| Crystal | Case | Method | Remark | Isotropic HFCC of magnesium-25 [MHz] | b(²⁵Mg) = (A∥ − a)/2 [MHz] |
|---|---|---|---|---|---|
| MgO (magnesia) | N–N complex (NO–NO), charge +1, spin 1/2, about D2h symmetry, nucleus: Mg with 5 O at 2.07 to 2.12 Å and 1 N at 2.25 Å, 2.25 Å from the atom with the most spin, mean of 4 alike | HSE06 | this charge is never the stable one; the isotropic part lacks core polarization | -8.07 | -1.14 |